According to r²SCAN+U, hexagonal MgV2O3 [P6_3/mmc] has a formation enthalpy of -2.42 eV per atom. At the DFT-PBE level, cubic NaPd3 [Pm-3m] shows a magnetic moment per atom of 0.00 μB/atom. According to DFT-PBE, monoclinic Re3S2I2Br3 [C2/m] has an average volume per atom of 45.5 Å3/atom. At the r²SCAN with spin-orbit coupling in second variation level, orthorhombic dicobalt nitride [Pnnm] shows an orbital magnetic moment of the most magnetic atom (r2SCAN) of 0.033 μ_B. At the DFT-r2SCAN level, Mn4PdZn [P4/mmm] shows a magnetic moment per atom of 0.00 μB/atom. At the DFT-PBE level, cubic NiCuBe2 [Fm-3m] shows a formation enthalpy of -0.27 eV per atom. According to r²SCAN linear response, rhombohedral LaBi3Fe4O12 [R3c] has a magnon bandwidth from linear-response theory of 106 meV, a Curie-Weiss temperature from linear response of -886 K and a magnon velocity from linear response of 36.9 km s⁻¹. According to DFT-r2SCAN, rhombohedral platinum cobaltate [R-3m] has an average volume per atom of 10.2 Å3/atom. According to DFT-r2SCAN, Ti3MoAl2 [I4/mmm] has an average volume per atom of 15.9 Å3/atom. According to DFT-r2SCAN, tetragonal La2TaN2 [P4/nmm] has a formation enthalpy of -1.18 eV per atom. At the DFT-r2SCAN level, tetragonal ZrCoSi [P4/nmm] shows a mass per unit volume of 6.60 g/cm³, an E_coh of 5.83 eV per atom and a density of states at the Fermi energy of 0.757 per eV per atom. At the DFT-PBE level, hexagonal ZrTiB4 [P6/mmm] shows a compression modulus of 244 GPa. At the DFT-r2SCAN level, Mn4Ni4PtCd [R-3m] shows a formation enthalpy of -0.28 eV per atom. At the DFT-r2SCAN level, tetragonal RbAlTiO4 [I-4] shows an average volume per atom of 18.5 Å3/atom. At the DFT-HSE06 level, hexagonal cesium magnesium bromide [P6_3/mmc] shows a calculated band-gap energy of 5.47 eV. According to DFT-r2SCAN, orthorhombic GdPdAl2 [Cmcm] has a mass per unit volume of 6.86 g/cm³, a decomposition energy (negative if stable) of 3 meV per atom, an E_coh of 4.62 eV per atom and a density of states at the Fermi energy of 0.37 per eV per atom.